{"compound": "orthorhombic TaW5", "space_group": "Cmmm, #65", "system": "at 1.5 GPa", "method": "r2SCAN", "maximum first-shell W–neighbour separation r_max [Å]": 2.767, "ΔV/V_0 [%]": -0.494}
{"compound": "orthorhombic W3Ta8Mo", "space_group": "Immm, #71", "system": "at 8 GPa", "method": "r2SCAN", "maximum first-shell W–neighbour separation r_max [Å]": 2.809, "ΔV/V_0 [%]": -3.131}
{"compound": "wolframite-type ZnWO4", "system": "+2.4% uniaxial strain along [001]", "method": "r2SCAN", "maximum first-shell W–neighbour separation r_max [Å]": 2.138, "mean strain normal to the load axis [%]": -0.817}
{"compound": "orthorhombic WO2Cl2", "space_group": "Pmc21, #26", "system": "-2% biaxial strain in the (100) plane", "method": "r2SCAN+rVV10", "maximum first-shell W–neighbour separation r_max [Å]": 1.779, "relative change in the (100) interplanar spacing [%]": 0.529}
{"compound": "monoclinic WAs2", "space_group": "C2/m, #12", "system": "+1% uniaxial strain along [010]", "method": "r2SCAN", "maximum first-shell W–neighbour separation r_max [Å]": 3.382, "mean strain normal to the load axis [%]": -0.219}
{"compound": "monoclinic MoW3O12", "space_group": "Pm, #6", "method": "HSE06", "remark": "doubtful: two programs disagree under PBEsol", "maximum first-shell W–neighbour separation r_max [Å]": 2.187}
{"compound": "orthorhombic Ba2WO5", "space_group": "Pnma, #62", "method": "r2SCAN", "maximum first-shell W–neighbour separation r_max [Å]": 2.092}